We ran optPBE-vdW on Zn substituting for Ga in InGaAl2O6 (R3m) (1 in 4) and found that its total magnetic moment per cell is 1 μ_B and its maximum spin magnetic moment on a single atom is 0.278 μ_B.
When the Sr<sub>K</sub> defect (6-fold site) in K<sub>3</sub>NO<sub>3</sub> (No. 108) (4.17% Sr-doped) is calculated with DFT-PBEsol, the total magnetic moment per cell is 1 μ_B and the maximum spin magnetic moment on a single atom is 0.070 μ_B.
We ran DD-RSH-CAM on the neutral Ca<sub>i</sub> defect in CaMg<sub>2</sub>PAs (No. 156) (30-atom supercell) (remark: doubtful) and found that its total magnetic moment per cell is 0.500 μ_B and its maximum spin magnetic moment on a single atom is 0.018 μ_B.
When a niobium atom occupying a lead lattice site in rhombohedral PtPbNi<sub>2</sub>O<sub>6</sub> (R3) (1 in 4) is calculated with DFT-PBEsol (remark: doubtful: the result may have an error that comes from the set-up or the analysis), the total magnetic moment per cell is 0.108 μ_B.
When the neutral V<sub>N</sub> defect (site 3 of 4) in KCN<sub>4</sub>HO<sub>5</sub> (No. 9) (24-atom supercell) is calculated with DFT-r2SCAN, the total magnetic moment per cell is 1 μ_B and the maximum spin magnetic moment on a single atom is 0.438 μ_B.
We ran DFT-PBEsol on a neutral Cd vacancy (next to 3 S and 1 Te) in Cd4HgS3Te2 (Cm) (30-atom cell) (remark: doubtful) and found that its total magnetic moment per cell is 0.455 μ_B and its maximum spin magnetic moment on a single atom is 0.044 μ_B.
When the In<sub>Zn</sub> defect (site 1 of 2) in α-Zn<sub>3</sub>V<sub>2</sub>O<sub>8</sub> (1 out of 6) is calculated with r²SCAN+D3(BJ)-ATM, the total magnetic moment per cell is 1 μ_B and the maximum spin magnetic moment on a single atom is 0.382 μ_B.
When the Sb<sub>Sn</sub> defect in Na<sub>2</sub>ZnSn<sub>2</sub>S<sub>6</sub> (No. 43) (1 out of 8) is calculated with PBEsol+D3(BJ) (remark: doubtful), the total magnetic moment per cell is 0.248 μ_B and the maximum spin magnetic moment on a single atom is 0.082 μ_B.
We ran DFT (LDA) on the Se<sub>Cl</sub> defect in Na<sub>3</sub>CrCl<sub>6</sub> (No. 163) (1 out of 24) (remark: doubtful) and found that its total magnetic moment per cell is 11 μ_B and its maximum spin magnetic moment on a single atom is 3.137 μ_B.
When a tellurium atom occupying a bromine lattice site in orthorhombic PtCs<sub>2</sub>Cl<sub>2</sub>Br<sub>2</sub> (Pmm2) (1 in 8) is calculated with DFT (LDA), the total magnetic moment per cell is 1 μ_B and the maximum spin magnetic moment on a single atom is 0.275 μ_B.
We ran r²SCAN+rVV10 on a neutral Ge vacancy (4-fold site) in Fe2Ge3 (P-4c2) (40-atom cell) (remark: doubtful) and found that its total magnetic moment per cell is 4 μ_B and its maximum spin magnetic moment on a single atom is 2.201 μ_B.
We ran DFT-PBEsol on a neutral Se vacancy in NiSe2V2O10 (P-1) (30-atom cell) and found that its total magnetic moment per cell is 2.001 μ_B and its maximum spin magnetic moment on a single atom is 0.818 μ_B.
When the neutral F<sub>i</sub> defect in Cs<sub>3</sub>KAu<sub>2</sub>P<sub>2</sub> (No. 6) (32-atom supercell) is calculated with EV93, the total magnetic moment per cell is 0.915 μ_B and the maximum spin magnetic moment on a single atom is 0.156 μ_B.
We ran DFT-PBEsol on the Co<sub>Ti</sub> defect in rhombohedral BaTiO<sub>3</sub> (1 out of 9) and found that its total magnetic moment per cell is 5 μ_B and its maximum spin magnetic moment on a single atom is 2.962 μ_B.
When the Cl<sub>C</sub> defect in CuBC<sub>4</sub>N<sub>4</sub> (No. 215) (1 out of 16) is calculated with DFT-r2SCAN, the total magnetic moment per cell is 1 μ_B and the maximum spin magnetic moment on a single atom is 0.548 μ_B.
We ran r²SCAN+D3(BJ) on the Sc<sub>Sr</sub> defect in cubic perovskite CsSrF<sub>3</sub> (1 out of 8) (remark: doubtful: the moment doesn't fit the electron count, so bands are partly filled on this k-mesh) and found that its total magnetic moment per cell is 0.741 μ_B and its maximum spin magnetic moment on a single atom is 0.501 μ_B.
We ran DFT-r2SCAN on the Te<sub>Nb</sub> defect (6-fold site) in hexagonal perovskite Ba<sub>5</sub>Nb<sub>4</sub>O<sub>15</sub> (1 out of 4) and found that its total magnetic moment per cell is 1 μ_B and its maximum spin magnetic moment on a single atom is 0.166 μ_B.
When the F<sub>O</sub> defect (6-fold site) in Li<sub>3</sub>BiO<sub>4</sub> (No. 13) (12.5% F-doped) is calculated with DFT-r2SCAN, the total magnetic moment per cell is 0.985 μ_B and the maximum spin magnetic moment on a single atom is 0.235 μ_B.
When the neutral V<sub>Cl</sub> defect (5-fold site) in Rb<sub>2</sub>TaSCl<sub>5</sub> (No. 107) (36-atom supercell) is calculated with r²SCAN+rVV10 (remark: doubtful), the total magnetic moment per cell is 0.500 μ_B and the maximum spin magnetic moment on a single atom is 0.369 μ_B.
When the C<sub>N</sub> defect (site 2 of 2) in Ga<sub>4</sub>N<sub>3</sub>P (No. 121) (8.33% C-doped) is calculated with DFT (LDA) (remark: doubtful), the total magnetic moment per cell is 0.333 μ_B and the maximum spin magnetic moment on a single atom is 0.064 μ_B.
We ran DFT-r2SCAN on Zn-site Re (ReZn) in stannite CZGS (I$\bar{4}$2m) (1 out of 5) (remark: doubtful: the moment doesn't fit the electron count, so bands are partly filled on this k-mesh) and found that its total magnetic moment per cell is 0.779 μ_B and its maximum spin magnetic moment on a single atom is 0.118 μ_B.
When a neutral Sb vacancy (site 2 of 6) in InGaAl2Sb4 (Amm2) (32-atom cell) is calculated with DFT-PBEsol (remark: doubtful), the total magnetic moment per cell is 0.316 μ_B and the maximum spin magnetic moment on a single atom is 0.035 μ_B.
We ran DFT-HSE06 on the Au<sub>Co</sub> defect in CoPd<sub>2</sub>Al<sub>3</sub> (No. 123) (1 out of 4) (remark: doubtful) and found that its total magnetic moment per cell is 4.864 μ_B.
When the neutral Li<sub>i</sub> defect in ScIn<sub>2</sub>CrS<sub>6</sub> (No. 146) (40-atom supercell) is calculated with MS-PBEl, the total magnetic moment per cell is 13 μ_B and the maximum spin magnetic moment on a single atom is 3.081 μ_B.
When the Cd<sub>Cu</sub> defect in CuF<sub>3</sub> (No. 182) (1 out of 6) is calculated with DFT-r2SCAN (remark: doubtful), the total magnetic moment per cell is 1 μ_B and the maximum spin magnetic moment on a single atom is 1.127 μ_B.
When the neutral Cu<sub>i</sub> defect in YSc<sub>2</sub>AlO<sub>6</sub> (No. 146) (40-atom supercell) is calculated with MGGAC, the total magnetic moment per cell is 1 μ_B and the maximum spin magnetic moment on a single atom is 0.342 μ_B.
When the Sb<sub>Si</sub> defect in Sr<sub>3</sub>SiO (No. 74) (1 out of 8) is calculated with optB88-vdW (remark: doubtful), the total magnetic moment per cell is 0.000 μ_B and the maximum spin magnetic moment on a single atom is 0.000 μ_B.
We ran DFT-r2SCAN on the Ga<sub>Ge</sub> defect in K<sub>3</sub>H<sub>2</sub>GeNO<sub>3</sub> (No. 2) (1 out of 4) and found that its total magnetic moment per cell is 1 μ_B and its maximum spin magnetic moment on a single atom is 0.469 μ_B.
When Co substituting for Rh (6-fold site) in Yb4Rh7Sb6 (Im-3m) (1 in 14) is calculated with AM05 (remark: doubtful; 4f moments left out), the total magnetic moment per cell is 1.385 μ_B.
When the P<sub>O</sub> defect in SrZnO<sub>2</sub> (No. 166) (1 out of 14) is calculated with EV93, the total magnetic moment per cell is 0.999 μ_B and the maximum spin magnetic moment on a single atom is 0.326 μ_B.
When the neutral V<sub>Sc</sub> defect (site 2 of 3) in Y<sub>2</sub>Sc<sub>3</sub>InN<sub>6</sub> (No. 5) (36-atom supercell) is calculated with r²SCAN+D3(BJ)-ATM (remark: doubtful: the moment doesn't fit the electron count, so bands are partly filled on this k-mesh), the total magnetic moment per cell is 2.615 μ_B and the maximum spin magnetic moment on a single atom is 0.395 μ_B.
When the Cd<sub>Ti</sub> defect in ilmenite-type MgTiO<sub>3</sub> (7.14% Cd-doped) is calculated with r²SCAN+D3(BJ), the total magnetic moment per cell is 2 μ_B and the maximum spin magnetic moment on a single atom is 0.352 μ_B.